We ran vdW-DF2 on Ti(NMe2)4 adsorbed on clean Pd(111) (molecular adsorption, coverage 0.95 nm⁻²) and found that its shortest bond length between an N atom of the adsorbate and an Pd atom of the surface is 2.26 Å.